Y2FeAl5Ga (I4mm) | PBEsol+DMFT | theoretical energy gap: 0.00 eV
(110) TiNiAg surface (I4mm), 6.7 Å film | HSE | theoretical energy gap: 0.00 eV
La2InGa (P4/mmm), (110) surface, 5.4 Å film | HSE | theoretical energy gap: 0.00 eV
BC2V6 (R-3) | r²SCAN | theoretical energy gap: 0.00 eV
Co2Sn3 (P63/mmc), (0001) surface, 6.3 Å film | HSE | theoretical energy gap: 0.00 eV
Sr2MgS3 (P-3m1) | HISS | theoretical energy gap: 3.89 eV
(11-20) Mg4CdTe5 surface (R3m), 9.1 Å film | HSE | theoretical energy gap: 3.04 eV
wurtsalt ZnZrN2 (P3m1), (11-20) surface, 8.2 Å film | HISS | theoretical energy gap: 3.66 eV
(110) Hf2NbAg surface (P4/mmm), 4.8 Å film | HISS | theoretical energy gap: 0.00 eV
WMoS3Se, free-standing 2D crystal | PBE0@PBE | theoretical energy gap: 2.86 eV
NaTlCl4 (I41/a) | HSE | theoretical energy gap: 3.40 eV
AuGeTe4, (100) film, about 10 Å thick (on the ordered crystal's own axes), with Se for the outermost Te | HSE | theoretical energy gap: 0.00 eV